Calculated properties

Formula; Symmetry; Case; Method; Result
BaAu4As2; -; (100)-cut slab, about 12 Å thick (on the ordered crystal's own axes), with Ag for the outermost Au; DFT-HSE06; workfunction 3.15 eV
Sc3RhNi2Sn3; P-62m; -; DFT-PBEsol; lowest optical-branch frequency at the BZ center (negative for an imaginary mode) 87.21 cm-1